Computed values

When LuZr (Cm) (-1.6% [010] uniaxial strain) is calculated with PBEsol, the theoretical band gap is 0.00 eV.